DFT results

## AgI2Cl in Cm
r²SCAN+rVV10 results
energy of formation: -0.25 eV per atom

## CdThF6 in C2/m
r²SCAN results
energy of formation: -3.70 eV per atom